Calculated properties

[transition-state theory on HSE06-D3(BJ)//r2SCAN+rVV10 with a ωB97M-V cluster correction] α-cristobalite SiO2(101) with a single-silanol surface concentration of 4.9 × 10¹⁴ cm⁻², reaction O-H* + SiHMe(OEt)2 → O-SiHMe(OEt)* + EtOH (first ligand exchange), lateral cell size 1.63 nm² (remark: r2SCAN+rVV10 missed its lab check on barriers): common logarithm of the rate coefficient in s⁻¹ for reaction from the adsorbed state at T = 100 °C = -3.0, common logarithm of the rate coefficient in s⁻¹ for reaction from the adsorbed state at T = 200 °C = 0.3, common logarithm of the rate coefficient in s⁻¹ for reaction from the adsorbed state at T = 300 °C = 2.5, common logarithm of the rate coefficient in s⁻¹ for reaction from the adsorbed state at T = 400 °C = 4.0